Q: What does PBEsol give for ordered CdZr$_{0.5}$Ti$_{0.5}$O$_{3}$ in No. 123?
A: The V/N is 12.6 A^3/atom.